- Ru at the Σ9 (114)[1-10] symmetric tilt grain boundary in bcc Mo, substituting on the most compressed Mo site, one solute atom per 0.84 nm²: r²SCAN (remark: this method missed its lab check) ΔE_seg (bulk Mo substitutional reference, negative = exothermic segregation) -1.17 eV